Calculated properties

crystal	case	functional	remark	thermochemical threshold at 0 K [eV]
dissociative electron ionisation of isolated BH(NH₂)₂ (products: BH(NH₂), NH₂⁺, 2 e⁻)	-	CCSD(T)//ωB97X-D3(BJ)	not checked against measurements	16.60
HfCl(NH₂)₂⁻ formation by electron attachment to gas-phase HfCl₂(NH₂)₂ with loss of a neutral chlorine atom	-	ωB97M-V//ωB97X-D3(BJ)	not checked against measurements	4.86
gas-phase ion-pair formation e⁻ + WF6(SMe2) → WF6⁻ + Me2S⁺ + e⁻	-	ωB97M-V//ωB97X-D3(BJ)	not checked against measurements	5.52
CO₂⁺ formation from gas-phase HOCO (e⁻ + HOCO → CO₂⁺ + H + 2e⁻)	parent molecule: hydroxyformyl radical	ωB97M-V//ωB97X-D3(BJ)	not checked against measurements	13.64
the gas-phase ion-pair formation e⁻ + In(OH)2 → In(OH)⁺ + OH⁻ + e⁻	-	PBE0-D3(BJ)//ωB97X-D3(BJ)	not checked against measurements	9.11
gas-phase dissociative electron attachment e⁻ + InMe(OH)2 → In(OH)2 + CH3⁻	-	PBE0-D3(BJ)//ωB97X-D3(BJ)	not checked against measurements	2.61
the gas-phase dissociative ionization e⁻ + Ni(C2H4)(CO)2 → Ni(CO)2⁺ + C2H4 + 2 e⁻	-	r2SCAN-D4//ωB97X-D3(BJ)	not checked against measurements; the double hybrid and the other functionals disagree	9.95
the gas-phase ion-pair formation e⁻ + Pd(allyl)(OH) → Pd(OH)⁻ + allyl⁺ + e⁻	-	B2GP-PLYP-D3(BJ)//ωB97X-D3(BJ)	not checked against measurements	9.51
the gas-phase dissociative electron attachment e⁻ + SiH(NMe2) → Si(NMe2) + H⁻	-	r2SCAN-D4//ωB97X-D3(BJ)	not checked against measurements	2.39
gas-phase dissociative electron attachment e⁻ + GaMe2(iPr) → GaMe2⁻ + iPr	-	ωB97M-V//ωB97X-D3(BJ)	not checked against measurements	1.83
gas-phase dissociative ionization e⁻ + NMe2Pr → CH2NMe2 + C2H5⁺ + 2 e⁻	parent molecule: N,N-dimethylpropylamine	B2GP-PLYP-D3(BJ)//ωB97X-D3(BJ)	this method's mean absolute error is over its lab check's limit	11.33
the gas-phase dissociative ionization e⁻ + aniline → Ph + NH2⁺ + 2 e⁻	-	ωB97M-V//ωB97X-D3(BJ)	-	15.59
PO⁻ formation by electron attachment to gas-phase PO₂ with loss of a neutral oxygen atom	-	CCSD(T)//ωB97X-D3(BJ)	not checked against measurements	4.04
dissociative electron ionisation of an isolated TaOI molecule giving neutral TaO, I⁺ and 2 outgoing electrons	-	B2GP-PLYP-D3(BJ)//ωB97X-D3(BJ)	not checked against measurements; includes a large, rough spin-orbit shift; a ground state's spin is unsure	13.27
gas-phase dissociative electron attachment e⁻ + SnCl3(NMe2) → SnCl2(NMe2)⁻ + Cl	-	B2GP-PLYP-D3(BJ)//ωB97X-D3(BJ)	not checked against measurements	0.10
O⁻ + IrBr₃⁺ ion-pair channel of gas-phase IrOBr₃ under electron impact	-	CCSD(T)//ωB97X-D3(BJ)	not checked against measurements; some of this molecule's thresholds have a large triples correction; a ground state's spin is unsure	11.86
the gas-phase dissociative ionization e⁻ + SiHCl → SiH⁺ + Cl + 2 e⁻	-	B2GP-PLYP-D3(BJ)//ωB97X-D3(BJ)	not checked against measurements	12.22
gas-phase dissociative ionization e⁻ + La(iPrCp)3 → La(iPrCp)2⁺ (rearranged) + iPrCp + 2 e⁻	-	B2GP-PLYP-D3(BJ)//ωB97X-D3(BJ)	not checked against measurements	8.61
the gas-phase dissociative ionization e⁻ + RuF(CO)4 → RuF(CO)3 + CO⁺ + 2 e⁻	-	ωB97M-V//ωB97X-D3(BJ)	not checked against measurements	15.04
gas-phase dissociative ionization e⁻ + PtHMe3 → PtHMe2 + CH3⁺ + 2 e⁻	-	r2SCAN-D4//ωB97X-D3(BJ)	not checked against measurements	11.82
CoF₃⁻ formation by electron attachment to gas-phase CoF₄ with loss of a neutral fluorine atom	-	B2GP-PLYP-D3(BJ)//ωB97X-D3(BJ)	not checked against measurements; an electronic state is unsure	-2.23
gas-phase ion-pair formation e⁻ + Ta(NEt)H3 → TaH3⁻ + NEt⁺ (rearranged) + e⁻	-	PBE0-D3(BJ)//ωB97X-D3(BJ)	not checked against measurements	12.36
gas-phase dissociative ionization e⁻ + SiMe3Et → SiMe2Et + CH3⁺ + 2 e⁻	-	CCSD(T)//ωB97X-D3(BJ)	not checked against measurements	13.74
gas-phase dissociative ionization e⁻ + SnMe(SiH3) → SnMe⁺ + SiH3 + 2 e⁻	-	ωB97M-V//ωB97X-D3(BJ)	not checked against measurements	8.92